Calculated properties

* aluminum monoselenide (AlSe) [R3m, rhombohedral], temperature: 300: HSE06+D3 lattice thermal conductivity in its best direction at 300 K by the Boltzmann equation in HSE06 31.26 W/(m K), mean lattice thermal conductivity with one isotope of each element at 300 K by the Boltzmann equation in HSE06 24.32 W/(m K), share of the heat-carrying phonons' scattering that is by four-phonon collisions at 300 K by the Boltzmann equation in HSE06 10.8 %, free path beyond which half of the heat is carried at 300 K by the Boltzmann equation in HSE06 81.7 nm, lattice thermal conductivity along a at 300 K by the Boltzmann equation in HSE06 31.26 W/(m K), lattice thermal conductivity along b at 300 K by the Boltzmann equation in HSE06 31.26 W/(m K)
* ZrGeTe4 [Cmc21], temperature: 300: HSE06+D3 lattice thermal conductivity in its best direction at 300 K by the Boltzmann equation in HSE06 7.02 W/(m K), mean lattice thermal conductivity with one isotope of each element at 300 K by the Boltzmann equation in HSE06 4.08 W/(m K), share of the heat-carrying phonons' scattering that is by four-phonon collisions at 300 K by the Boltzmann equation in HSE06 4.0 %, free path beyond which half of the heat is carried at 300 K by the Boltzmann equation in HSE06 48.3 nm, lattice thermal conductivity along a at 300 K by the Boltzmann equation in HSE06 7.02 W/(m K), lattice thermal conductivity along b at 300 K by the Boltzmann equation in HSE06 1.78 W/(m K)